DFT results

Q: What does AM05 give for Sb2Ga2PAs3 in F-43m?
A: The average DOS within approximately ±0.4 eV of the Fermi level is 0.528 states/eV per atom.

Task: estimate the MACE-MPA-0 (machine-learned potential) result for Zr4NbN4 in I4/m.
Answer: compression modulus 214 GPa

Task: estimate the PBEsol result for CoAgCu5 in R3m.
Answer: ΔE_f 0.13 eV/atom

Task: estimate the PET-OMat-S (machine-learned potential) result for MnFe2Ge3 in Cmmm.
Answer: compression modulus 136 GPa